First-principles data

When a sheet of HfZrN2Br2 is calculated with PBE, the VBM depth below vacuum is 6.1 eV.

When a sheet of GeSe (-1.5% biaxial strain in its plane) is calculated with RPBE (remark: doubtful: it relaxed to a cell whose proportions differ from the given one's by over 8%), the VBM depth below vacuum is 4.7 eV.

We ran WC on a sheet of InSbSeTe2 (remark: doubtful) and found that its VBM depth below vacuum is 5.5 eV.

We ran LDA on a sheet of SnHgSeTe (in-plane εxx = εyy = +1.5%) (remark: doubtful) and found that its VBM depth below vacuum is 4.9 eV.